Simulation summary

C [Fd-3m], B on C's site next to interstitial C, charge 0, spin 1/2, about Cs symmetry, nucleus: C with 3 C at 1.25 to 1.44 Å and 1 B at 1.89 Å, part of the defect, 1.25 Å from the atom with the most spin; r2SCAN on HSE06 geometries (remark: in a test radical the isotropic part was over 25% off the all-electron value); ¹³C isotropic hyperfine parameter a_iso: -38.5 MHz; anisotropic ¹³C HFC A_aniso (A∥ = A_iso + 2A_aniso): -6.06 MHz
4H-SiC [P63mc], Rh on Si's site, 4H polytype, charge -1, spin 1, on the hexagonal site of Si, about Cs symmetry, nucleus: C with 4 Si at 1.87 to 1.89 Å, 4.77 Å from the atom with the most spin, mean of 2 alike; hybrid DFT (HSE06) (remark: the ground state is unsure); ¹³C isotropic hyperfine parameter a_iso: 8.47 MHz; anisotropic ¹³C HFC A_aniso (A∥ = A_iso + 2A_aniso): 0.78 MHz; atomic spin population (Voronoi partitioning): 0.015 electrons; l = 0 projected spin population in the atom's PAW sphere: 0.003 electrons; PAW-sphere p spin population of the atom: 0.007 electrons